First-principles data

Compound  Method  Remark  Transition level above valence band (+2/+1) [eV]  Transition level below conduction band (+2/+1) [eV]  Transition level relative to the vacuum level (+2/+1) [eV]  Transition level above valence band (+1/0) [eV]  Transition level below conduction band (+1/0) [eV]  Transition level relative to the vacuum level (+1/0) [eV]
a vacancy of S in free-standing monolayer 1T-HfS2  r2SCAN+rVV10 + SOC  a shallow level, mostly set by the cell's size; depends on the cell's size; such values missed their lab check  0.96  0.60  -5.68  1.33  0.23  -5.31